DFT results

At the r²SCAN level, Ta3Ru [P4/mmm] shows an electric field gradient V_zz at Ru of -6.93 ×10²¹ V/m², a Ru quadrupolar asymmetry parameter η_Q of 0.00, a modulus of the ruthenium nuclear quadrupole coupling e²Qq/h of 77.0 MHz and a highest pure quadrupole resonance frequency of ruthenium of 23.1 MHz. At the r2SCAN with spin–orbit coupling level, V4NiRu5 [P4/mmm] shows an anisotropy constant K of 0.30 MJ/m³, a magnetic anisotropy energy (MAE) of 0.082 meV per magnetic atom and a spin-only saturation magnetization μ₀M_s of 0.05 T.